First-principles data

Within ωB97X-D3(BJ), gaseous OSiMe3⁻ (singlet, anion of: trimethylsiloxyl radical) is found to have a Hirshfeld charge on each CH3 group of -0.22 e, a Hirshfeld charge on the Si atom of 0.29 e and a Hirshfeld charge on the O atom of -0.65 e.
gaseous NiPr⁻ (doublet, anion of: isopropylnitrene) was studied in ωB97X-D3(BJ), where its Hirshfeld charge on each CH3 group equals -0.13 e, its Hirshfeld charge on the CH group equals -0.16 e, its Hirshfeld charge on the N atom equals -0.58 e, its Hirshfeld spin population on each CH3 group equals 0.05, its Hirshfeld spin population on the CH group equals 0.05 and its Hirshfeld spin population on the N atom equals 0.84.
Within ωB97X-D3(BJ), gaseous HiPr-fmd (name: N,N'-diisopropylformamidine) is found to have a Hirshfeld charge on each CH3 group of 0.00 e, a least positive Hirshfeld charge on one CH group of 0.03 e, a most positive Hirshfeld charge on one CH group of 0.12 e, a Hirshfeld charge on the N atom that bears no H of -0.23 e and a Hirshfeld charge on the NH group of -0.01 e.